Computed values

At the HSE06 level, the Hf6C3N2O (100) surface (space group C2/m) (6.8 Å thick film) shows a work function of 2.35 eV.
According to HSE12s, the Ag_Bi defect in Ga2SnBi2 (space group I4/mmm) (substitution level 1/10) has a near-Fermi-level density of states (DOS, window half-width ≈ 0.4 eV) of 0.436 states/eV per atom.